{"compound": "gallium nitride GaN", "system": "W-for-Ga substitution, charge +1, spin 1, about C3v symmetry, nucleus: Ga with 4 N at 1.94 to 1.98 Å, 3.28 Å from the atom with the most spin, mean of 3 alike", "method": "HSE", "remark": "the isotropic part lacks core polarization", "gallium-69 hyperfine parameter along the principal axis of weakest coupling [MHz]": 40.3, "gallium-69 hyperfine parameter along the principal axis of second-strongest coupling [MHz]": 40.6, "⁶⁹Ga principal hyperfine coupling constant (largest in magnitude) [MHz]": 47.6}
{"compound": "beta-Ga2O3", "space_group": "No. 12", "system": "pair made of a Zn-for-Ga substitution and a Si-for-Ga substitution, charge +1, spin 1/2, on the Ga site with 4 O at a mean 1.84 Å and the Ga site with 4 O at a mean 1.84 Å, about C1 symmetry, nucleus: Ga with 4 O at 1.81 to 1.91 Å, 1.91 Å from the atom with the most spin", "method": "HSE", "remark": "the isotropic part lacks core polarization", "gallium-69 hyperfine parameter along the principal axis of weakest coupling [MHz]": -65.0, "gallium-69 hyperfine parameter along the principal axis of second-strongest coupling [MHz]": -66.7, "⁶⁹Ga principal hyperfine coupling constant (largest in magnitude) [MHz]": -68.8}
{"compound": "gallium arsenide GaAs", "system": "Co-for-Ga substitution, charge -1, spin 3/2, about Td symmetry, nucleus: Ga with 4 As at 2.45 to 2.46 Å, 8.01 Å from the atom with the most spin, mean of 12 alike", "method": "HSE", "remark": "the isotropic part lacks core polarization", "gallium-69 hyperfine parameter along the principal axis of weakest coupling [MHz]": 2.60, "gallium-69 hyperfine parameter along the principal axis of second-strongest coupling [MHz]": 2.61, "⁶⁹Ga principal hyperfine coupling constant (largest in magnitude) [MHz]": 3.10}
{"compound": "α-Al2O3", "space_group": "R-3c", "system": "Ca on Al's site next to Ga on Al's site, charge 0, spin 1/2, about C1 symmetry, nucleus: Ga with 5 O at 1.84 to 2.10 Å, part of the defect, 2.3 Å from the atom with the most spin", "method": "HSE", "remark": "the isotropic part lacks core polarization", "gallium-69 hyperfine parameter along the principal axis of weakest coupling [MHz]": -67.6, "gallium-69 hyperfine parameter along the principal axis of second-strongest coupling [MHz]": -70.7, "⁶⁹Ga principal hyperfine coupling constant (largest in magnitude) [MHz]": -76.1}
{"compound": "gallium phosphide GaP", "system": "pair made of a P vacancy and a Te-for-P substitution, charge +1, spin 1/2, about C1 symmetry, nucleus: Ga with 3 P at 2.36 to 2.44 Å and 1 Ga at 2.70 Å, 3.74 Å from the atom with the most spin", "method": "HSE", "remark": "this charge is never the stable one; the isotropic part lacks core polarization", "gallium-69 hyperfine parameter along the principal axis of weakest coupling [MHz]": 228, "gallium-69 hyperfine parameter along the principal axis of second-strongest coupling [MHz]": 230, "⁶⁹Ga principal hyperfine coupling constant (largest in magnitude) [MHz]": 269}